Computed values

Formula & Case & Theory & Remark & Result \\
\hline
rhombohedral FOY & K substituting for Y & DFT-HSE06 & this charge state isn't settled & minimum K–F interatomic distance in charge state -1 2.44 angstrom; off-center displacement of K (charge state -1) 0.21 angstrom \\
amorphous phase of TiSi2O6 & reaction Si-O + NH3 → Si-NH2 + H-O of one molecule with one Si-O bond, breaking one 1.61 Å bond picked to give a low-energy product, where the target Si has 4 bonds to O and the outgoing O has 1 to Si and 1 to Ti, meeting at 159° & rev-vdW-DF2 on r²SCAN+rVV10 geometries & barely checked against measurements; a learned potential made the glass; other bonds change too; probably about 0.2 eV too low, to judge by coupled cluster on molecules; the search is unsure in glasses with a metal; the highest of 3 saddles; includes a lasting rearrangement of the glass & TS energy (relative to the isolated molecule and bare glass) 0.24 eV \\